crystal & symmetry & system & theory & result \\
\hline
Al3InP2As2 & Cmm2 & - & DFT-LDA & volume 22.3 Å3/atom \\
Ru2Al3 & I4/mmm & -0.5% biaxial strain in the (001) plane & r2SCAN meta-GGA & length of lattice vector a 3.062 Å; unit-cell parameter c 14.32 Å; D_calc 7.001 g cm⁻³; mean NN distance 2.533 Å; shortest center-to-vertex distance in the Ru coordination polyhedron 2.505 Å; longest Ru bond length in the first coordination shell 3.062 Å \\
Zr4N2O5 & I4cm & -1% (110) biaxial strain & r2SCAN meta-GGA & softest optical mode frequency at q = 0 (negative if unstable) 133.8 1/cm; one-third of the trace of the high-frequency dielectric tensor 5.975; n_∞ (orientational average) 2.444 \\
C9H5F3MoO3 & P1 & at 8 GPa & rVV10 & calculated bandgap 2.89 eV \\
NbMnSr2O6 & Fm-3m & starting from the Fm-3m structure & DFT-LDA & total magnetic moment per atom 0.31 Bohr magnetons per atom \\
CdIrSn2 & Cmcm & - & r2SCAN meta-GGA & ΔE_f -0.17 eV per atom \\
Pb2CuBa & Cmcm & - & GAM & volume 33.3 Å3/atom \\
C16H4F10N4 & P-1 & at 2 GPa & HSE06+D3(BJ) & electron effective mass 2.32 m₀ \\